{"compound": "Ge1 N4 Si1 Zn2", "space_group": "#4", "method": "GGA-PBEsol", "shortest distance from Ge to its first shell of neighbours [Å]": 1.844, "longest distance from Ge to its first shell of neighbours [Å]": 1.864}
{"compound": "ordered NiSi₀.₂₅Ge₀.₇₅", "space_group": "#6", "method": "GGA-PBE", "shortest distance from Ge to its first shell of neighbours [Å]": 2.347, "longest distance from Ge to its first shell of neighbours [Å]": 2.845}
{"compound": "ordered Sn₀.₄Ge₀.₆", "space_group": "#8", "method": "r²SCAN", "shortest distance from Ge to its first shell of neighbours [Å]": 2.457, "longest distance from Ge to its first shell of neighbours [Å]": 2.685}
{"compound": "Ge1 O6 Si2", "space_group": "#21", "method": "GGA-PBEsol", "remark": "doubtful", "shortest distance from Ge to its first shell of neighbours [Å]": 1.731, "longest distance from Ge to its first shell of neighbours [Å]": 1.731}
{"compound": "Ge1 Hf1 Nb3 Si3", "space_group": "#6", "method": "GGA-PBE", "shortest distance from Ge to its first shell of neighbours [Å]": 2.538, "longest distance from Ge to its first shell of neighbours [Å]": 2.885}
{"compound": "Sn3Si2GeO12", "space_group": "P2", "method": "GGA-PBE", "shortest distance from Ge to its first shell of neighbours [Å]": 1.767, "longest distance from Ge to its first shell of neighbours [Å]": 1.784}
{"compound": "ordered Sn₀.₇₅Ge₀.₂₅O", "space_group": "#8", "method": "rVV10", "remark": "doubtful", "shortest distance from Ge to its first shell of neighbours [Å]": 1.962}
{"compound": "Pt3Ge", "space_group": "C2/m", "method": "GGA-PBEsol", "shortest distance from Ge to its first shell of neighbours [Å]": 2.446, "longest distance from Ge to its first shell of neighbours [Å]": 2.587}